Computed values

| Formula | Space group | System | Theory | Result |
|---|---|---|---|---|
| orthorhombic Y$_2$NiRuGa$_4$ | Amm2 | - | DFT-r2SCAN | absorption cross section per unit volume of a small sphere in water from 400 to 700 nm 17 μm²/μm³; absorption cross section per unit volume of a small sphere in water from 700 to 1350 nm 6.1 μm²/μm³ |
| tetragonal Hf$_2$MoRu$_5$B$_2$ | P4/mbm | 99Ru Mössbauer spectrum | DFT-r2SCAN | ⟨δ⟩ relative to Ru metal -0.11 mm/s |
| trigonal Hf$_3$VGa$_2$N$_2$ | P3m1 | - | DFT-r2SCAN | gallium 4p occupation number per atom 2.2; gallium 4p band centre (filled states only, Fermi level at zero) -2.87 eV; nitrogen 2p occupation number per atom 4.0; nitrogen 2p band centre (filled states only, Fermi level at zero) -5.84 eV |
| orthorhombic Ba$_2$AuZrS$_5$ | Cmc2$_1$ | - | r²SCAN+rVV10 | E$_f$ -1.7 eV/atom |
| Dy4N2Te3 | P21/c | - | r²SCAN+rVV10 | energy separation between the two highest valence bands 0.17 eV |
| tetragonal Ca$_2$Pd$_5$InGe$_2$ | P4/mbm | - | DFT-r2SCAN | Re ε$_r$ at 633 nm wavelength -8.7; imaginary part of the dielectric function at 633 nm 13 |
| rhombohedral Ca$_3$NiTiO$_6$ | R$\bar{3}$c | - | r²SCAN+U | energy above the convex hull 68 meV/atom; ρ 4.08 g/cm³ |
| monoclinic Cu$_2$ScSe$_3$ | C2/m | - | DFT-r2SCAN | absorption cross section per unit volume of a small sphere in water from 400 to 700 nm 12 μm²/μm³; absorption cross section per unit volume of a small sphere in water from 700 to 1350 nm 12 μm²/μm³ |